Calculations on magnesium chromite [Fd-3m] with AM05 (remark: in its own antiferromagnetic order) yield a net spin moment of 0.00 μB per atom.
With revPBE, we obtain for NaCl-type gadolinium mononitride a net spin moment of 3.50 μB per atom. Experiment gives it a saturation moment per atom of 3.3 μB (0 K).
With PBE0, we obtain for Heusler Ru2MnGa [Fm-3m] (remark: in its own antiferromagnetic order) a net spin moment of 0.00 μB per atom.
With B3LYP, we obtain for A15 vanadium-gallium [Pm-3n] (remark: in its own antiferromagnetic order) a net spin moment of 0.00 μB per atom.